Calculated properties

| Compound | Space group | Case | Method | Lowest zone-centre optic mode frequency (negative when imaginary) [cm^-1] | Phonon contribution to the basal-plane electrical resistivity at room temperature [μΩ·cm] | Phonon contribution to the c-axis resistivity at room temperature [μΩ·cm] | EPC constant λ | Mean free path le of conduction electrons at room temperature [nm] |
|---|---|---|---|---|---|---|---|---|
| MoP | P-6m2 | at 6 GPa | PBEsol | 425.0 | 10.56 | 7.651 | 0.261 | 12.06 |